Computed values

r²SCAN gives TiGa₂ (space group Cmmm) a mean Bader charge (Ti) of 1.14 e and a mean Bader charge (Ga) of -0.57 e.
r²SCAN predicts that Ba₃Ir₂Ga₄ (space group C2/m) has a mean Bader charge (Ba) of 1.17 e, a mean Bader charge (Ir) of -1.29 e and a mean Bader charge (Ga) of -0.23 e.